zinc beryllium oxide (ZnBe7O8) (space group P-4m2), temperature: 300 / Boltzmann equation in the hybrid HSE06 / orientationally averaged κph at room temperature from the BTE with HSE06 force constants: 85.95 W m-1 K-1 / lowest principal lattice thermal conductivity (LTC) at room temperature from an HSE06 phonon BTE calculation: 20.36 W m-1 K-1 / ratio of maximum to minimum directional lattice thermal conductivity at room temperature from the Boltzmann transport equation with HSE06: 5.83 / mean relative phonon linewidth at room temperature (BTE, HSE06): 0.35 % / proportion of lattice thermal conductivity due to interband phonon tunnelling at room temperature (Boltzmann transport, HSE06): 0.47 %
Cu2ZnSiTe3S (space group Cm), temperature: 300 / Boltzmann equation in the hybrid HSE06 / orientationally averaged κph at room temperature from the BTE with HSE06 force constants: 5.28 W m-1 K-1 / lowest principal lattice thermal conductivity (LTC) at room temperature from an HSE06 phonon BTE calculation: 4.75 W m-1 K-1 / ratio of maximum to minimum directional lattice thermal conductivity at room temperature from the Boltzmann transport equation with HSE06: 1.20 / mean relative phonon linewidth at room temperature (BTE, HSE06): 1.76 % / proportion of lattice thermal conductivity due to interband phonon tunnelling at room temperature (Boltzmann transport, HSE06): 1.44 %
ZnAl2GeN4 (space group I-42m), temperature: 300 / Boltzmann equation in the hybrid HSE06 / orientationally averaged κph at room temperature from the BTE with HSE06 force constants: 80.38 W m-1 K-1 / lowest principal lattice thermal conductivity (LTC) at room temperature from an HSE06 phonon BTE calculation: 76.32 W m-1 K-1 / ratio of maximum to minimum directional lattice thermal conductivity at room temperature from the Boltzmann transport equation with HSE06: 1.08 / mean relative phonon linewidth at room temperature (BTE, HSE06): 0.42 % / proportion of lattice thermal conductivity due to interband phonon tunnelling at room temperature (Boltzmann transport, HSE06): 0.22 %
SiPS (space group Pnma), temperature: 300 / Boltzmann equation in the hybrid HSE06 / orientationally averaged κph at room temperature from the BTE with HSE06 force constants: 20.20 W m-1 K-1 / smallest eigenvalue of the HSE06 κl tensor at room temperature: 6.48 W m-1 K-1 / κL,max/κL,min (HSE06, 300 K): 6.9 / HSE06 average phonon linewidth-to-frequency ratio at room temperature: 0.5 % / proportion of lattice thermal conductivity due to interband phonon tunnelling at room temperature (Boltzmann transport, HSE06): 0.72 %
sodium platinum oxide (Na2PtO2) (space group Immm), temperature: 300 / Boltzmann equation in the hybrid HSE06 / orientationally averaged κph at room temperature from the BTE with HSE06 force constants: 21.22 W m-1 K-1 / smallest eigenvalue of the HSE06 κl tensor at room temperature: 7.12 W m-1 K-1 / κL,max/κL,min (HSE06, 300 K): 6.8 / HSE06 average phonon linewidth-to-frequency ratio at room temperature: 1.5 % / proportion of lattice thermal conductivity due to interband phonon tunnelling at room temperature (Boltzmann transport, HSE06): 0.79 %
Al4Si3O12 (space group I-42d), temperature: 300 / Boltzmann equation in the hybrid HSE06 / orientationally averaged κph at room temperature from the BTE with HSE06 force constants: 19.91 W m-1 K-1 / lowest principal lattice thermal conductivity (LTC) at room temperature from an HSE06 phonon BTE calculation: 15.53 W m-1 K-1 / ratio of maximum to minimum directional lattice thermal conductivity at room temperature from the Boltzmann transport equation with HSE06: 1.42 / mean relative phonon linewidth at room temperature (BTE, HSE06): 0.68 % / proportion of lattice thermal conductivity due to interband phonon tunnelling at room temperature (Boltzmann transport, HSE06): 5.02 %
sodium nickel oxide (NaNi2O4) (space group P2_1/m), temperature: 300 / Boltzmann equation in the hybrid HSE06 (remark: without scattering by spins, k-mesh untested) / orientationally averaged κph at room temperature from the BTE with HSE06 force constants: 14.55 W m-1 K-1 / lowest principal lattice thermal conductivity (LTC) at room temperature from an HSE06 phonon BTE calculation: 3.13 W m-1 K-1 / ratio of maximum to minimum directional lattice thermal conductivity at room temperature from the Boltzmann transport equation with HSE06: 8.15
cesium telluride (Cs2Te3) (space group Cmc2_1), temperature: 300 / Boltzmann equation in the hybrid HSE06 (remark: relaxed again to a volume 12% larger than its try's) / orientationally averaged κph at room temperature from the BTE with HSE06 force constants: 0.26 W m-1 K-1 / lowest principal lattice thermal conductivity (LTC) at room temperature from an HSE06 phonon BTE calculation: 0.24 W m-1 K-1 / ratio of maximum to minimum directional lattice thermal conductivity at room temperature from the Boltzmann transport equation with HSE06: 1.25 / mean relative phonon linewidth at room temperature (BTE, HSE06): 5.89 % / proportion of lattice thermal conductivity due to interband phonon tunnelling at room temperature (Boltzmann transport, HSE06): 26.66 %
Zn2SnON2 (space group I-4m2), temperature: 300, grain: 20 / Boltzmann equation in the hybrid HSE06 / orientationally averaged κph at room temperature from the BTE with HSE06 force constants: 52.51 W m-1 K-1 / lowest principal lattice thermal conductivity (LTC) at room temperature from an HSE06 phonon BTE calculation: 39.87 W m-1 K-1 / ratio of maximum to minimum directional lattice thermal conductivity at room temperature from the Boltzmann transport equation with HSE06: 1.48 / mean relative phonon linewidth at room temperature (BTE, HSE06): 0.59 % / proportion of lattice thermal conductivity due to interband phonon tunnelling at room temperature (Boltzmann transport, HSE06): 0.33 % / directionally averaged HSE06 κL at room temperature with 20 nm grains: 9.1 W m-1 K-1
magnesium nickel oxide (MgNiO2) (space group P4/mmm), temperature: 300, grain: 20 / Boltzmann equation in the hybrid HSE06 (remark: without scattering by spins) / orientationally averaged κph at room temperature from the BTE with HSE06 force constants: 43.14 W m-1 K-1 / lowest principal lattice thermal conductivity (LTC) at room temperature from an HSE06 phonon BTE calculation: 40.66 W m-1 K-1 / ratio of maximum to minimum directional lattice thermal conductivity at room temperature from the Boltzmann transport equation with HSE06: 1.09 / directionally averaged HSE06 κL at room temperature with 20 nm grains: 11.0 W m-1 K-1
CaHf6TiCo6PtSb7As (space group R3m), temperature: 300 / Boltzmann equation in the hybrid HSE06 (remark: k-mesh untested) / orientationally averaged κph at room temperature from the BTE with HSE06 force constants: 7.50 W m-1 K-1 / smallest eigenvalue of the HSE06 κl tensor at room temperature: 2.60 W m-1 K-1 / κL,max/κL,min (HSE06, 300 K): 3.8
Rh2WO6 (space group P-31m), temperature: 300 / Boltzmann equation in the hybrid HSE06 / orientationally averaged κph at room temperature from the BTE with HSE06 force constants: 32.85 W m-1 K-1 / lowest principal lattice thermal conductivity (LTC) at room temperature from an HSE06 phonon BTE calculation: 28.72 W m-1 K-1 / ratio of maximum to minimum directional lattice thermal conductivity at room temperature from the Boltzmann transport equation with HSE06: 1.22 / mean relative phonon linewidth at room temperature (BTE, HSE06): 0.90 % / proportion of lattice thermal conductivity due to interband phonon tunnelling at room temperature (Boltzmann transport, HSE06): 1.00 %
LaCu2O4 (space group C2/m), temperature: 300 / Boltzmann equation in the hybrid HSE06 (remark: without scattering by spins, k-mesh untested) / orientationally averaged κph at room temperature from the BTE with HSE06 force constants: 8.44 W m-1 K-1 / smallest eigenvalue of the HSE06 κl tensor at room temperature: 5.06 W m-1 K-1 / κL,max/κL,min (HSE06, 300 K): 3
FeB2P3O12 (space group C2), temperature: 300 / Boltzmann equation in the hybrid HSE06 (remark: without scattering by spins) / orientationally averaged κph at room temperature from the BTE with HSE06 force constants: 4.60 W m-1 K-1 / smallest eigenvalue of the HSE06 κl tensor at room temperature: 4.20 W m-1 K-1 / ratio of maximum to minimum directional lattice thermal conductivity at room temperature from the Boltzmann transport equation with HSE06: 1.15
Zn7O6S (space group C2), temperature: 300 / Boltzmann equation in the hybrid HSE06 / orientationally averaged κph at room temperature from the BTE with HSE06 force constants: 24.65 W m-1 K-1 / smallest eigenvalue of the HSE06 κl tensor at room temperature: 23.6 W m-1 K-1 / ratio of maximum to minimum directional lattice thermal conductivity at room temperature from the Boltzmann transport equation with HSE06: 1.10 / mean relative phonon linewidth at room temperature (BTE, HSE06): 1.14 % / proportion of lattice thermal conductivity due to interband phonon tunnelling at room temperature (Boltzmann transport, HSE06): 1.58 %
lead niobium oxide (PbNb2O6) (space group Pbcn), temperature: 300 / Boltzmann equation in the hybrid HSE06 / orientationally averaged κph at room temperature from the BTE with HSE06 force constants: 1.60 W m-1 K-1 / lowest principal lattice thermal conductivity (LTC) at room temperature from an HSE06 phonon BTE calculation: 1.22 W m-1 K-1 / ratio of maximum to minimum directional lattice thermal conductivity at room temperature from the Boltzmann transport equation with HSE06: 1.84 / HSE06 average phonon linewidth-to-frequency ratio at room temperature: 3.9 % / proportion of lattice thermal conductivity due to interband phonon tunnelling at room temperature (Boltzmann transport, HSE06): 33.11 %
magnesium oxide (MgO), temperature: 300, grain: 20 / Boltzmann equation in the hybrid HSE06 / orientationally averaged κph at room temperature from the BTE with HSE06 force constants: 54.43 W m-1 K-1 / lowest principal lattice thermal conductivity (LTC) at room temperature from an HSE06 phonon BTE calculation: 54.43 W m-1 K-1 / ratio of maximum to minimum directional lattice thermal conductivity at room temperature from the Boltzmann transport equation with HSE06: 1.00 / mean relative phonon linewidth at room temperature (BTE, HSE06): 0.80 % / proportion of lattice thermal conductivity due to interband phonon tunnelling at room temperature (Boltzmann transport, HSE06): 0.00 % / directionally averaged HSE06 κL at room temperature with 20 nm grains: 19.2 W m-1 K-1 [measured: thermal conductivity = 36 W/(m K) (cubic)]
RbB2PO6 (space group Pna21), temperature: 300 / Boltzmann equation in the hybrid HSE06 / orientationally averaged κph at room temperature from the BTE with HSE06 force constants: 1.51 W m-1 K-1 / lowest principal lattice thermal conductivity (LTC) at room temperature from an HSE06 phonon BTE calculation: 0.29 W m-1 K-1 / ratio of maximum to minimum directional lattice thermal conductivity at room temperature from the Boltzmann transport equation with HSE06: 10.08 / mean relative phonon linewidth at room temperature (BTE, HSE06): 5.96 % / proportion of lattice thermal conductivity due to interband phonon tunnelling at room temperature (Boltzmann transport, HSE06): 23.22 %
delafossite CuRhO2 (space group R-3m), temperature: 300 / Boltzmann equation in the hybrid HSE06 / orientationally averaged κph at room temperature from the BTE with HSE06 force constants: 108.53 W m-1 K-1 / lowest principal lattice thermal conductivity (LTC) at room temperature from an HSE06 phonon BTE calculation: 99.42 W m-1 K-1 / ratio of maximum to minimum directional lattice thermal conductivity at room temperature from the Boltzmann transport equation with HSE06: 1.14 / mean relative phonon linewidth at room temperature (BTE, HSE06): 0.33 % / proportion of lattice thermal conductivity due to interband phonon tunnelling at room temperature (Boltzmann transport, HSE06): 0.07 %
K4Tl4Al6Si6O24ClF (space group P23), temperature: 300 / Boltzmann equation in the hybrid HSE06 / orientationally averaged κph at room temperature from the BTE with HSE06 force constants: 1.23 W m-1 K-1 / lowest principal lattice thermal conductivity (LTC) at room temperature from an HSE06 phonon BTE calculation: 1.23 W m-1 K-1 / ratio of maximum to minimum directional lattice thermal conductivity at room temperature from the Boltzmann transport equation with HSE06: 1.00 / HSE06 average phonon linewidth-to-frequency ratio at room temperature: 3.8 % / relative coherence contribution to the lattice thermal conductivity at room temperature (HSE06): 50 %
chalcopyrite CuInS2 (space group I-42d), temperature: 300 / Boltzmann equation in the hybrid HSE06 / orientationally averaged κph at room temperature from the BTE with HSE06 force constants: 8.92 W m-1 K-1 / lowest principal lattice thermal conductivity (LTC) at room temperature from an HSE06 phonon BTE calculation: 8.62 W m-1 K-1 / ratio of maximum to minimum directional lattice thermal conductivity at room temperature from the Boltzmann transport equation with HSE06: 1.11 / HSE06 average phonon linewidth-to-frequency ratio at room temperature: 1.9 % / proportion of lattice thermal conductivity due to interband phonon tunnelling at room temperature (Boltzmann transport, HSE06): 1.56 % [measured: thermal conductivity = 0.037 W/(cm K) (chalcopyrite)]
CdGa2GeAs4 (space group I-42m), temperature: 300 / Boltzmann equation in the hybrid HSE06 / orientationally averaged κph at room temperature from the BTE with HSE06 force constants: 13.99 W m-1 K-1 / lowest principal lattice thermal conductivity (LTC) at room temperature from an HSE06 phonon BTE calculation: 13.41 W m-1 K-1 / ratio of maximum to minimum directional lattice thermal conductivity at room temperature from the Boltzmann transport equation with HSE06: 1.06 / mean relative phonon linewidth at room temperature (BTE, HSE06): 0.77 % / proportion of lattice thermal conductivity due to interband phonon tunnelling at room temperature (Boltzmann transport, HSE06): 0.83 %
BaSrPbSi3O9 (space group P-1), temperature: 300 / Boltzmann equation in the hybrid HSE06 / orientationally averaged κph at room temperature from the BTE with HSE06 force constants: 1.64 W m-1 K-1 / lowest principal lattice thermal conductivity (LTC) at room temperature from an HSE06 phonon BTE calculation: 1.09 W m-1 K-1 / ratio of maximum to minimum directional lattice thermal conductivity at room temperature from the Boltzmann transport equation with HSE06: 2.21 / HSE06 average phonon linewidth-to-frequency ratio at room temperature: 2.3 % / proportion of lattice thermal conductivity due to interband phonon tunnelling at room temperature (Boltzmann transport, HSE06): 14.47 %
CdIr2Se4 (space group Fd-3m), temperature: 300, grain: 50 / Boltzmann equation in the hybrid HSE06 / orientationally averaged κph at room temperature from the BTE with HSE06 force constants: 18.78 W m-1 K-1 / lowest principal lattice thermal conductivity (LTC) at room temperature from an HSE06 phonon BTE calculation: 18.78 W m-1 K-1 / ratio of maximum to minimum directional lattice thermal conductivity at room temperature from the Boltzmann transport equation with HSE06: 1.00 / mean relative phonon linewidth at room temperature (BTE, HSE06): 0.41 % / proportion of lattice thermal conductivity due to interband phonon tunnelling at room temperature (Boltzmann transport, HSE06): 1.16 % / directionally averaged HSE06 κL at room temperature with 50 nm grains: 4.8 W m-1 K-1
SiTe2 (space group I-42d), temperature: 300 / Boltzmann equation in the hybrid HSE06 / orientationally averaged κph at room temperature from the BTE with HSE06 force constants: 3.00 W m-1 K-1 / lowest principal lattice thermal conductivity (LTC) at room temperature from an HSE06 phonon BTE calculation: 2.85 W m-1 K-1 / ratio of maximum to minimum directional lattice thermal conductivity at room temperature from the Boltzmann transport equation with HSE06: 1.16 / mean relative phonon linewidth at room temperature (BTE, HSE06): 0.77 % / proportion of lattice thermal conductivity due to interband phonon tunnelling at room temperature (Boltzmann transport, HSE06): 1.66 %
2H-CuScO2 (space group P6_3/mmc), temperature: 300 / Boltzmann equation in the hybrid HSE06 / orientationally averaged κph at room temperature from the BTE with HSE06 force constants: 32.30 W m-1 K-1 / lowest principal lattice thermal conductivity (LTC) at room temperature from an HSE06 phonon BTE calculation: 23.75 W m-1 K-1 / ratio of maximum to minimum directional lattice thermal conductivity at room temperature from the Boltzmann transport equation with HSE06: 2.08 / mean relative phonon linewidth at room temperature (BTE, HSE06): 1.13 % / proportion of lattice thermal conductivity due to interband phonon tunnelling at room temperature (Boltzmann transport, HSE06): 0.68 %
B2O3 (space group Aea2), temperature: 300 / Boltzmann equation in the hybrid HSE06 / orientationally averaged κph at room temperature from the BTE with HSE06 force constants: 69.66 W m-1 K-1 / smallest eigenvalue of the HSE06 κl tensor at room temperature: 63.9 W m-1 K-1 / ratio of maximum to minimum directional lattice thermal conductivity at room temperature from the Boltzmann transport equation with HSE06: 1.14 / mean relative phonon linewidth at room temperature (BTE, HSE06): 0.51 % / proportion of lattice thermal conductivity due to interband phonon tunnelling at room temperature (Boltzmann transport, HSE06): 0.48 % [measured: B2O3 (amorphous): thermal conductivity = 0.52 W/(m K) (298 K, hot-wire)]
Zn3GeP2Se2 (space group P-4m2), temperature: 300 / Boltzmann equation in the hybrid HSE06 / orientationally averaged κph at room temperature from the BTE with HSE06 force constants: 16.72 W m-1 K-1 / lowest principal lattice thermal conductivity (LTC) at room temperature from an HSE06 phonon BTE calculation: 12.84 W m-1 K-1 / ratio of maximum to minimum directional lattice thermal conductivity at room temperature from the Boltzmann transport equation with HSE06: 1.45 / mean relative phonon linewidth at room temperature (BTE, HSE06): 0.76 % / proportion of lattice thermal conductivity due to interband phonon tunnelling at room temperature (Boltzmann transport, HSE06): 0.70 %
yttrium niobium molybdenum oxide (Y5NbMo2O16) (space group P2/c), temperature: 300 / Boltzmann equation in the hybrid HSE06 / orientationally averaged κph at room temperature from the BTE with HSE06 force constants: 1.95 W m-1 K-1 / lowest principal lattice thermal conductivity (LTC) at room temperature from an HSE06 phonon BTE calculation: 1.62 W m-1 K-1 / ratio of maximum to minimum directional lattice thermal conductivity at room temperature from the Boltzmann transport equation with HSE06: 1.51 / mean relative phonon linewidth at room temperature (BTE, HSE06): 3.27 % / proportion of lattice thermal conductivity due to interband phonon tunnelling at room temperature (Boltzmann transport, HSE06): 37.93 %
CuGeF6 (space group P-1), temperature: 300 / Boltzmann equation in the hybrid HSE06 (remark: without scattering by spins) / orientationally averaged κph at room temperature from the BTE with HSE06 force constants: 3.59 W m-1 K-1 / smallest eigenvalue of the HSE06 κl tensor at room temperature: 2.03 W m-1 K-1 / κL,max/κL,min (HSE06, 300 K): 2.4
Be2VBO6 (space group C2), temperature: 300, grain: 20 / Boltzmann equation in the hybrid HSE06 / orientationally averaged κph at room temperature from the BTE with HSE06 force constants: 22.48 W m-1 K-1 / lowest principal lattice thermal conductivity (LTC) at room temperature from an HSE06 phonon BTE calculation: 18.61 W m-1 K-1 / ratio of maximum to minimum directional lattice thermal conductivity at room temperature from the Boltzmann transport equation with HSE06: 1.39 / mean relative phonon linewidth at room temperature (BTE, HSE06): 0.93 % / proportion of lattice thermal conductivity due to interband phonon tunnelling at room temperature (Boltzmann transport, HSE06): 1.07 % / directionally averaged HSE06 κL at room temperature with 20 nm grains: 7.1 W m-1 K-1
ZnGa2GeN4 (space group Pmn2_1), temperature: 300 / Boltzmann equation in the hybrid HSE06 / orientationally averaged κph at room temperature from the BTE with HSE06 force constants: 92.12 W m-1 K-1 / lowest principal lattice thermal conductivity (LTC) at room temperature from an HSE06 phonon BTE calculation: 89.11 W m-1 K-1 / ratio of maximum to minimum directional lattice thermal conductivity at room temperature from the Boltzmann transport equation with HSE06: 1.08 / mean relative phonon linewidth at room temperature (BTE, HSE06): 0.45 % / proportion of lattice thermal conductivity due to interband phonon tunnelling at room temperature (Boltzmann transport, HSE06): 0.25 %